Simulation summary

With DFT-HSE06, we obtain for PdPbF6 [R-3] (+1% biaxial strain in the (0001) plane) (remark: doubtful: it relaxed to a cell whose proportions differ from the given one's by over 8%) a softest optical mode frequency at q = 0 (negative if unstable) of 55.45 cm^-1.
With Tersoff (force field), we obtain for Ge3Si5 [P-4m2, #115] (under biaxial strain of +3.6% in the (110) plane) a strain energy of 23.85 meV per atom and an average in-plane normal stress (+ tensile, − compressive) of 4.869 GPa.
With DFT-PBEsol, we obtain for MgTiRhTl [F-43m, #216] an incompressibility of 128 GPa.
With PET-OMAD-S (machine-learned potential), we obtain for CsRbMg2P2 [P4mm, #99] a G_Hill of 17.07 GPa, a Hill-averaged Young's modulus of 41.45 GPa, an elastic stiffness constant C11 of 63.90 GPa, an elastic stiffness constant C12 of 9.27 GPa, an elastic stiffness constant C13 of 13.97 GPa and an elastic stiffness constant C33 of 28.17 GPa.